1. orthorhombic ordered Ga1.5Al0.5PN [No. 38]: r2SCAN meta-GGA lowest optical phonon frequency at Γ (imaginary shown as negative) 103.2 cm⁻¹
2. rhombohedral ordered Ga0.4Al0.6As0.8Sb0.2 [No. 160]: GGA-PBEsol lowest optical phonon frequency at Γ (imaginary shown as negative) 39.63 cm⁻¹, Tr(κ_L)/3 at 300 K 24.07 W/mK, κ_L perpendicular to c at 300 K 27.48 W/mK, lattice thermal conductivity parallel to c (300 K) 17.24 W/mK, directionally averaged lattice thermal conductivity at 300 K without isotope scattering 24.38 W/mK
3. tetragonal Ag2CuIn [No. 123]: HSE06 hybrid DFT lowest optical phonon frequency at Γ (imaginary shown as negative) 83.20 cm⁻¹
4. cubic MgPtCuSn [No. 216]: HSE06 hybrid DFT lowest optical phonon frequency at Γ (imaginary shown as negative) 74.38 cm⁻¹
5. CoCuIn2 [Imm2]: r2SCAN meta-GGA (remark: doubtful) lowest optical phonon frequency at Γ (imaginary shown as negative) 25.90 cm⁻¹
6. tetragonal CaCu2AlS4 [No. 121]: GGA-PBEsol lowest optical phonon frequency at Γ (imaginary shown as negative) 37.38 cm⁻¹
7. chalcopyrite AgInSe2 [I-42d], +1.5% biaxial strain in the (110) plane, other dimensions held: PET-OMat-S (machine-learned potential) lowest optical phonon frequency at Γ (imaginary shown as negative) 30.96 cm⁻¹
8. hexagonal RbKNaAs [No. 186]: BLYP lowest optical phonon frequency at Γ (imaginary shown as negative) 39.44 cm⁻¹
9. monoclinic Pt2GeO6 [No. 12]: rVV10 lowest optical phonon frequency at Γ (imaginary shown as negative) 103.2 cm⁻¹
10. YSc2AlN4 [R3m]: MACE-MPA-0+D3(BJ) (machine-learned potential) lowest optical phonon frequency at Γ (imaginary shown as negative) 126.3 cm⁻¹
11. hexagonal Ca2NI [No. 194]: GGA-PBEsol lowest optical phonon frequency at Γ (imaginary shown as negative) 52.22 cm⁻¹, relative permittivity ε_r (electronic contribution, averaged over directions) 5.849, directionally averaged long-wavelength refractive index 2.418, optical birefringence (extraordinary minus ordinary) 0.014
12. Ti2BN [Cmcm]: PET-OMat-S (machine-learned potential) lowest optical phonon frequency at Γ (imaginary shown as negative) 180.3 cm⁻¹